Calculated properties

r2SCAN+rVV10 run on PbReO4F (P21) finished: formation energy = -1.9 eV/atom
r2SCAN+U run on MgCoSi2O6 (C2/c) finished: formation energy = -2.8 eV/atom
r2SCAN meta-GGA run on K5NiOTe2 (P21) finished: formation energy = -1.1 eV/atom
r2SCAN+rVV10 run on RbAs (P212121) finished: formation energy = -0.6 eV/atom
DFT (PBEsol) run on AcBC2N2 (P-1) finished: formation energy = -0.3 eV/atom
r2SCAN meta-GGA run on TiMoB4 (P6/mmm) finished: formation energy = -0.7 eV/atom
r2SCAN+rVV10 run on NaSrBiO3 (Cc) finished: formation energy = -2.0 eV/atom
r2SCAN meta-GGA run on TlMoO3 (P4mm) finished: formation energy = -1.7 eV/atom